DFT results

## MgAl2GeN4 (space group Pmn21)
r2SCAN results
computed band gap: 4.08 eV

## K4BeP2 (space group Fdd2)
r2SCAN results
computed band gap: 1.57 eV

## Rb2W2O3(O2)4·3H2O (space group P-1)
GW (G0W0 from r2SCAN) results
computed band gap: 6.26 eV

## BiGa3O6 (space group Pbcm)
r2SCAN results
computed band gap: 3.76 eV

## Ni2InAlO5 (space group Cm)
r2SCAN+U results
computed band gap: 1.62 eV

## Tm2S3 (space group P63/mcm)
r2SCANh results
remark: 4f levels left out
computed band gap: 2.39 eV
measured: Tm2S3 (cubic): band gap = 2.43 eV

## Li3NbO3 (space group Pmn21), no spin
r2SCAN results
computed band gap: 1.55 eV

## SiS2 (space group P42/nmc)
vdW-DF-cx results
computed band gap: 1.51 eV